DFT results

Task: estimate the DFT (r2SCAN) result for Al3PAs2 (Cc) (remark: doubtful: it includes the strain energy of another functional's geometry).
Answer: relative energy vs. Imm2 ordering -0.448 meV/atom

Q: What does rev-vdW-DF2 give for tetragonal CdGe3Cu2O6 (No. 99)?
A: The density of states within about 0.4 eV of the Fermi energy is 0.216 states/eV per atom.

Task: estimate the PET-MAD-S 1.6 (machine-learned potential) result for tetragonal Mg3Cd3Sb4 (No. 111) (P = 6 GPa).
Answer: volume 26.6 Å3/atom

Q: What does DFT-PBEsol give for CrFeHgZn (P4mm) (at 8 GPa) (remark: not the ground state)?
A: The density of states within about 0.2 eV of the Fermi energy is 0.842 states/eV per atom, the mean magnitude of the group velocity on the Fermi surface is 2.021 10⁵ m/s, the spin polarisation near the Fermi level is -45.43 % and the largest on-site spin moment is 2.863 μ_B.

Task: estimate the GW (G0W0 from PBE) result for orthorhombic Ti2N2FBr (No. 25).
Answer: computed bandgap energy 1.55 eV

Task: estimate the HSE06@PBE result for trigonal InGa3Se4 (No. 156).
Answer: computed minimum direct band gap 1.307 eV

Task: estimate the DFT-PBEsol result for rhombohedral GeSi3 (No. 160) (P = 1 GPa).
Answer: frequency of the lowest Γ-point optical mode (negative values denote imaginary frequencies) 86.57 1/cm

Q: What does DFT-PBE give for Cs2Pb2Cl3IBr2 (Pmm2) (+1% biaxial strain in the (001) plane)?
A: The average electron effective mass is 0.23 m_0.

Task: estimate the DFT-PBEsol result for rhombohedral PbFe2TiO6 (No. 146) (biaxial ε∥ = +1%, (0001) plane).
Answer: volume 11.4 Å3/atom

Q: What does PBE+D3(BJ) give for rhombohedral InF3 (No. 167)?
A: The average electron effective mass is 0.50 m_0.

Q: What does rev-vdW-DF2 give for tetragonal PbCr2SnO6 (No. 99)?
A: The mass per unit volume is 6.828 g/cm³, the mean distance to the closest neighbouring atom is 1.936 Å, the unit-cell parameter a is 3.734 Å, the length of lattice vector c is 9.174 Å and the mean distance between the tin site and the 4 closest atoms is 2.342 Å.

Q: What does hybrid DFT (HSE06) give for a two-dimensional (2D) nanosheet of AuInSe2?
A: The computed bandgap energy is 0.00 eV.